DFT results

With LDA, we obtain for the (11-20) surface plane of TiVCN [R3m] (4.4 Å slab) a WF of 4.26 eV.
With LDA, we obtain for the (110) surface plane of fcc copper (7.5 Å slab) a WF of 4.50 eV. As measured, the (110) surface of Cu (Fm-3m) has a work function of 4.48 eV (fcc, single crystal, (110) face, photoemission).
Calculations on the (110) surface plane of full-Heusler SnMnNi2 (4.3 Å slab) with PBE yield a WF of 4.33 eV.
With revPBE, we obtain for the (110) surface plane of AlZnMn2 [P4/mmm] (7.7 Å slab) a WF of 3.97 eV.